DFT results

According to ωB97M-V/SMD//B3LYP-D4, the aqueous oxidation of the Si-Si bond of SiH(GeH3)2-SiH3 (a cluster model of SiGe) by HO2⁻ (3 extra explicit H2O, [etchant] = 1 M, multistep oxidation pathway) (remark: this method missed its lab check) has an electronic energy of the reactant complex relative to the separated reactants of -32.9 kJ/mol, an electronic energy of the first transition state relative to the separated reactants (Si-O forms) of -26.3 kJ/mol, an electronic energy of the intermediate relative to the separated reactants (with the bond whole) of -44.2 kJ/mol, an electronic energy of the second transition state relative to the separated reactants (Si-O forms, Si-Si breaks and O-O breaks) of -6.7 kJ/mol and an electronic energy of the product complex relative to the separated reactants of -543.8 kJ/mol.
According to HISS, O-site F in amorphous Ga-Zn mixed oxide ([Ga]:[Zn] = 1:2) (where the host O had one 1.87 Å bond to Ga and three bonds to Zn of 1.99, 2.20 and 2.21 Å) (remark: a learned potential made the glass; not checked against measurements; one site in one model) has a reaction energy of filling the O vacancy (negative if favourable) (from ½F2, charge 0 when empty and +1 when filled, Fermi level at the conduction band minimum) of -3.79 eV and a reaction energy of filling the O vacancy (negative if favourable) (from ½F2, charge +2 when empty and +1 when filled, Fermi level at the conduction band minimum) of -5.75 eV.
According to ωB97X-D3(BJ), gaseous Zr(NEtMe)⁻ (triplet, anion of: (ethylmethylamido)zirconium) has a Hirshfeld charge on the Zr atom of -0.59 e, a Hirshfeld charge on the ethylmethylamido ligand of -0.41 e, a Hirshfeld spin population on the Zr atom of 1.94 and a Hirshfeld spin population on the ethylmethylamido ligand of 0.06.
At the r2SCAN level, the Pt adatom on Si-terminated I4/mmm Pt2Si(110) (ideal cut, lowest-energy termination) (remark: not checked against measurements) shows a Vineyard attempt frequency (along [-110]) of 0.65 THz and a magnitude of the saddle's imaginary frequency (along [-110]) of 0.5 THz.
According to r²SCAN+rVV10, H2 adsorbed on Cu2O(100) with 5.6 bridging OH per nm² (a model of copper's native oxide), carrying the product of Ru(EtCp)2 → C14H17Ru* + H* (by C-H scission, and then H2O leaves to the gas, taking the surface's OH with it) (1.43 nm² of surface per supercell) (remark: the precursor's own reaction is doubtful; the reference surface relaxed to a lower form) has a shortest distance from the molecule's H to the surface's O of 2.50 Å and a net Bader charge of the adsorbed molecule of 0.00 e.
At the ωB97M-V//ωB97X-D3(BJ) level, the reactant complex of the gas-phase reaction Ru(chd)(CO)2 + Si(OH)(OSiH3)3 → RuH(OSi(OSiH3)3)(chd)(CO)2 (singlet; second reactant: a molecular model of a lone silanol; surface modeled: silica; chd: 1,3-cyclohexadiene) (remark: not checked against measurements) shows an enthalpy at 298 K relative to the separated reactants of -132.8 kJ/mol.
At the a collision-limit estimate on CCSD(T)//PBE0-D3(BJ) level, the gas-phase reaction SnF4(AsH3) → SnF4 + AsH3 (remark: not checked against measurements; at the collision or kT/h limit) shows a log10 of an upper bound on the high-pressure rate constant in s⁻¹ (300 °C) of 13.1 and a log10 of an upper bound on the high-pressure rate constant in s⁻¹ (400 °C) of 13.1.
At the r2SCAN level, bismuth replacing carbon in 4H-silicon carbide (at the 2b Wyckoff position with 4 Si nearest neighbours, average distance 1.88 Å) shows a distance from the Bi atom to its nearest neighbour, Si (charge +2) of 2.36 Å, a displacement of the Bi atom from the lattice site (charge +2) of 0.04 Å, a distance from the Bi atom to its nearest neighbour, Si (charge +1) of 2.35 Å, a displacement of the Bi atom from the lattice site (charge +1) of 0.02 Å, a distance from the Bi atom to its nearest neighbour, Si (charge 0) of 2.34 Å and a displacement of the Bi atom from the lattice site (charge 0) of 0.04 Å.
At the transition-state theory on HSE06-D3(BJ)//r²SCAN+rVV10 with a CCSD(T) cluster correction level, the etch step (*O)3SiBr + HCl(g) → (*O)2SiBrCl + *OH (HCl breaking the Si-O back bond) on α-cristobalite SiO2(101) slab terminated by 4.9 single Si–OH groups per nm² of surface (simulation box with 1.63 nm² in-plane area) (remark: r2SCAN+rVV10 missed its lab check on barriers) shows a log10 of the rate of crossing the barrier in s⁻¹ (from the gas at 1 Torr, per free site, 25 °C) of -26.2, a log10 of the rate of crossing the barrier in s⁻¹ (from the gas at 1 Torr, per free site, 250 °C) of -14.1, a log10 of the rate of crossing the barrier in s⁻¹ (from the gas at 1 Torr, per free site, 600 °C) of -7.6, a log10 of the rate constant of crossing the barrier in s⁻¹ (from the adsorbed state, 25 °C) of -21.4, a log10 of the rate constant of crossing the barrier in s⁻¹ (from the adsorbed state, 250 °C) of -7.2 and a log10 of the rate constant of crossing the barrier in s⁻¹ (from the adsorbed state, 600 °C) of 0.4.
According to rev-vdW-DF2//r²SCAN+rVV10, HfCl4 adsorbed on hydroxylated MgO(111), with 13.1 bridging OH per nm² (not dissociated, surface concentration 1.09E14 cm-2) (remark: not checked against measurements) has an adsorption energy (negative if bound) of -2.24 eV.
According to PW6B95-D3(BJ)//ωB97X-D3(BJ), the gas-phase abstraction Co(tmeda)Cl2 + H → Co(CH3N(CH3)CH2CHN(CH3)CH3)Cl2 + H2 (tmeda: tetramethylethylenediamine) (remark: the same calculation in ωB97M-V missed its lab check on activation energies; spin-contaminated; part of the path wasn't followed, so the barrier may be higher) has an activation enthalpy at 298 K (from separated reactants, triplet path) of 20.0 kJ/mol.
At the ωB97M-V/SMD//B3LYP-D4 level, the cleavage of the Si–N bond of the silicon nitride cluster model Si(OH)3-NHSiF3 by HF in aqueous solution (microsolvated by 3 extra waters, 1 mol/L etchant, associative route) (remark: this method missed its lab check; ωB97M-V's Si-N barriers are far below those from measured etch rates) shows a gas-phase electronic part of the Gibbs energy barrier at 25 °C of -6.4 kJ/mol, a continuum solvation part of the Gibbs energy barrier at 25 °C of -6.1 kJ/mol, a zero-point part of the Gibbs energy barrier at 25 °C of 12.7 kJ/mol, a thermal enthalpy part of the Gibbs energy barrier at 25 °C of -3.7 kJ/mol and an entropic (-TΔS) part of the Gibbs energy barrier at 25 °C of 60.0 kJ/mol.
According to r²SCAN+rVV10, the band of the antisymmetric C-H stretch of CH3 bonded to Si (2 modes per cell) at the reacting site before the step SiH2CH3* → SiH* + CH4(g) (at two bonded surface atoms (Si-SiH2CH3 and Si-H)) on otherwise H-saturated Si(110) surface (computational cell 1.3 nm² in area) has a harmonic wavenumber of the band's lowest mode of 3108 cm-1 and a harmonic wavenumber of the band's highest mode of 3118 cm-1.
According to r²SCAN ΔSCF on r²SCAN+rVV10 geometries, a Cl atom (bonded to 3 Ru of the surface) of reacted SiMe2Cl2 (split into C2H6ClSi (on O and Ru) and Cl (on Ru)) on Ru(0001)-p(2×2)-O (θ = 1/4, hcp sites) (θ = 0.99 nm⁻²) (remark: not checked against measurements; other products may be lower) has a core-level Cl 2p3/2 binding-energy shift (relative to Cl bonded to Si in gaseous SiMe2Cl2, after adding the adsorbate-free surface's work function) of -2.07 eV, an initial-state part of the Cl 2p3/2 shift (relative to Cl bonded to Si in gaseous SiMe2Cl2, after adding the adsorbate-free surface's work function) of 1.33 eV and a final-state (screening) part of the Cl 2p3/2 shift (relative to Cl bonded to Si in gaseous SiMe2Cl2, after adding the adsorbate-free surface's work function) of -3.40 eV.
According to r²SCAN on r²SCAN+rVV10 geometries, an O atom (bonded to H and O, and to Hf of the surface; donating an H bond to O) of intact adsorbed H2O2 on a-HfO2 (6.7 OH/nm²) (θ = 0.84 nm⁻²) (remark: one small patch, and a learned potential made the glass; less sure, as electrons probably drifted into a level that the hole pulls down) has a Bader charge of O (with the core hole, counting its charge) of -0.43 e and an adsorbate's gain of Bader electrons with the core hole (which overstates the charge transfer) of 0.30.
At the harmonic transition-state theory on rev-vdW-DF2 level, CHNCC(ads) → CCNC(ads) + H(ads) on CoAl(110) with mixed Al/Co termination (remark: this method missed its lab check on barriers; the program warned about an electronic state) shows a log10 of the forward rate constant in s⁻¹ (200 °C) of 9.3, a log10 of the forward rate constant in s⁻¹ (300 °C) of 10.1, a log10 of the forward rate constant in s⁻¹ (400 °C) of 10.7 and a log10 of the backward rate constant in s⁻¹ (300 °C, per site at unit coverages) of 6.3.
According to r²SCAN + harmonic transition-state theory, O vacancy in the vicinity of the a-InGa3Zn2O8/a-HfO2 interface (0.7 Å into the amorphous InGa3Zn2O8 from interface 1, total charge 0, reaction: the O vacancy + H2 → 2 H on its cations) (remark: one path at one site in one model; an end point may not be fully relaxed; more than one step, with one saddle converged; the products have a lower arrangement; only H's modes are counted; no tunnelling; not checked against measurements) has a kinetic isotope effect on the reverse rate, hydrogen over deuterium (at 125 °C) of 2.8 and a kinetic isotope effect on the reverse rate, hydrogen over deuterium (at 400 °C) of 1.9.
At the r2SCAN level, PtAl2 (platinum dialuminide) (Fm-3m) (CaF2-type, under uniaxial tensile stress along [110]) (remark: not checked against measurements; approximate; only a few wavevectors were tested) shows a true stress at the first instability (by a soft phonon) of 23.9 GPa and an engineering tensile strain at the first instability of 17.5 %.
At the r²SCAN+rVV10 level, a surface Al atom (bonded to 3 O, and to N of the adsorbate; 0.4 Å above the adsorbate-free surface's top heavy atom) beside intact adsorbed SiMe3(NHSiMe3) on bare α-Al2O3(0001) (coverage 0.73 per nm²) shows a bond length Al-O of 1.73 Å and a bond length Al-N (to the adsorbate) of 2.04 Å.
At the ωB97M-V without VV10//ωB97X-D3(BJ) level, gaseous Si(NH3) (name: amminesilicon) shows a dipole moment of 5.21 D.
At the r2SCAN level, (111) cleavage through a layer of interstitial H in Pt (platinum) (Fm-3m) (H coverage 3.72 atoms nm⁻² or 1 per 4 primitive 1×1 cells of the plane, no net cell charge, cut through a 2.27 Å interlayer gap, H embedded in the bulk before separation) (remark: a lower, probably false magnetic state was set aside) shows a Bader charge of H of 0.04 e, a shortest H-Pt distance of 1.759 Å and an expansion normal to the sheet of 0.11 Å.
According to optB88-vdW//r²SCAN+rVV10, the reaction Mo(PhEt)2 → C16H19Mo* + H* (by C-H scission; Mo(PhEt)2 = bis(ethylbenzene)molybdenum) at a full inhibitor layer of ethanol (bound by EtOH → C2H5O* + ½ H2; 6.7 per nm²) on bare W(110) surface (1.48 nm² of surface per supercell) (remark: not checked against measurements; an unconfirmed saddle) has a transition-state energy (relative to the separated reactants) of 1.76 eV, an activation barrier (from the adsorbed state) of 2.71 eV and a shift of the transition-state energy by the inhibitor (inhibited less uninhibited surface, each at its best site) of 4.65 eV.
At the ωB97M-V//ωB97X-D3(BJ) level, the gas-phase dissociation nacnac⁺ (rearranged) → CH3NC(CH3)CHCCH3⁺ (rearranged) + NMe (parent molecule: the neutral radical of the N,N'-dimethyl-2,4-pentanediiminato ligand) (remark: not checked against measurements) shows a dissociation energy at 0 K of 4.80 eV.
According to RPBE, an ordered alloy with Ti substituting for 1 of 16 Ge atoms in Ge (germanium) (Fd-3m) (F-43m Ge15Ti cell, zero net charge, [111] tensile loading, transverse and shear stresses relaxed) has a true tensile stress (at 15% tensile strain) of 9.55 GPa, a true tensile stress (at 17.5% tensile strain) of 9.88 GPa, a true tensile stress (at 19.1% tensile strain) of 9.94 GPa, a true tensile stress (at 20% tensile strain) of 9.90 GPa, a true tensile stress (at 21.2% tensile strain) of 9.70 GPa and a true tensile stress (at 22.5% tensile strain) of 8.40 GPa.
According to PBE0-D3(BJ)//ωB97X-D3(BJ), the gas-phase dissociative electron attachment e⁻ + Mo(NtBu)(NH2)2 → Mo(NH2)2⁻ + NtBu (remark: not checked against measurements; a ground state's spin is unsure) has a thermochemical threshold energy at 0 K of 3.90 eV.
According to scalar-relativistic ωB97M-V, a two-atom system of uncharged Zn and Lu in free space (b = 0 trajectory on the lowest electronic state found, as a function of relative translational energy) (remark: not checked against measurements) has a distance of closest approach (at 1000 eV) of 0.650 Å and a distance of closest approach (at 3000 eV) of 0.4745 Å.
According to PBEsol, polar orthorhombic (Pca21) HfO2 with Er on 12.5% of the cation sites and compensating vacancies on 3.12% of the O sites (fully relaxed, one Hf28Er4O62 SQS, uniform shift-across (SA) switching path through Pbcm, O passing through the cation planes) (remark: the same calculation in r2SCAN+rVV10 missed its lab check; real films switch at far lower fields) has an intrinsic coercive field from the path's steepest slope (forward) of 24.9 MV/cm and an intrinsic coercive field from the path's steepest slope (backward) of 29.4 MV/cm.
At the G0W0 from r²SCAN + r²SCAN+rVV10 relaxation energies level, potassium replacing tungsten in 2H-tungsten diselenide (remark: not converged with the cell's size; not checked against measurements) shows a transition level above valence band (-1/-2) of 0.89 eV.
According to harmonic transition-state theory on rev-vdW-DF2, dissociation of adsorbed Si2H6 into 2 adsorbed SiH3 on Mo(110) at a F precoverage of 7.1 nm⁻² (slab area 1.12 × 10⁻¹⁴ cm² per cell) (remark: this method missed its lab check on clean surfaces' barriers; the layer rearranges into a higher form than its reference, and a lower one may exist; an adsorbed state may be short-lived; further bonds break past the saddle) has a log10 of the backward rate constant in s⁻¹ (300 °C, per site at unit coverages) of 3.1.
According to RPBE-D3//r²SCAN+rVV10, (3-dimethylaminopropyl)dimethylindium adsorbed on bare amorphous InGaZnO4 (coverage 0.86 per nm², reacted: split into InC6H15N (on O) and CH3 (on In), 1 In-C bond opened) (remark: not checked against measurements; one small patch, and a learned potential made the glass; other products may be lower) has a reactive adsorption energy from the gas (negative if exothermic) of -2.38 eV.
According to HSE06, arsenic replacing silicon in α-silicon nitride (P31c) (Wyckoff 6c, CN = 4 (N), d_avg = 1.74 Å, μ_i = μ_i(elemental phase)) (remark: not checked against measurements) has a formation energy with Fermi level in mid gap of 5.42 eV, a most stable charge with Fermi level in mid gap of 1 e, a formation energy with Fermi level at valence band top (charge +1) of 2.36 eV, a formation energy with Fermi level at valence band top (charge -1) of 9.24 eV and a formation energy with Fermi level at valence band top (charge -3) of 19.53 eV.
At the r²SCAN+rVV10//rev-vdW-DF2 level, CHCHC* + O* -> CCHC* + OH* on Rh (211) (remark: not checked against measurements; the slab's lower magnetic state isn't used) shows a reaction energy (each species adsorbed separately) of 0.18 eV.